DFT results

monoclinic F1 Na1 Ni1 O4 S1 (C2/c) by r2SCAN+U → mean on site force constant (Na) 55 N/m, mean on site force constant (Ni) 220 N/m, mean on site force constant (S) 1215 N/m, mean on site force constant (O) 358 N/m, mean on site force constant (F) 158 N/m
tetragonal Ag2 Ge1 Mg1 Se4 (I4̄) by r2SCAN+rVV10 → mean on site force constant (Ag) 49 N/m, mean on site force constant (Mg) 98 N/m, mean on site force constant (Ge) 205 N/m, mean on site force constant (Se) 125 N/m
monoclinic YNbO₄ by r2SCAN → mean on site force constant (Y) 211 N/m, mean on site force constant (Nb) 599 N/m, mean on site force constant (O) 221 N/m
Mg3MnN4 (Pmn21) by r2SCAN → mean on site force constant (Mg) 155 N/m, mean on site force constant (Mn) 614 N/m, mean on site force constant (N) 241 N/m
tetragonal magnesium cadmium oxide (MgCd₄O₅) (I4̄) by r2SCAN → mean on site force constant (Mg) 202 N/m, mean on site force constant (Cd) 146 N/m, mean on site force constant (O) 166 N/m
hexagonal potassium manganese selenide (K₆MnSe₄) (P6₃mc) by r2SCAN+rVV10 → mean on site force constant (K) 32 N/m, mean on site force constant (Mn) 95 N/m, mean on site force constant (Se) 64 N/m
rhombohedral Se1 Te1 Zn2 (R3m) by r2SCAN+rVV10 → mean on site force constant (Zn) 94 N/m, mean on site force constant (Te) 144 N/m, mean on site force constant (Se) 123 N/m
tetragonal scandium carbide (Sc₃C₄) (P4/mnc) by r2SCAN → mean on site force constant (Sc) 183 N/m, mean on site force constant (C) 346 N/m